Compound; Symmetry; Functional; Volume [Å³ per atom]
rhombohedral MgMn2F6; #146; r2SCAN+U; 13.5
monoclinic Sr4Cu2O7; #12; r2SCAN+U; 14.5
VOF; P21/m; r2SCAN+U; 12.1
monoclinic AgScV2Te4; #11; DFT-HSE06; 25.8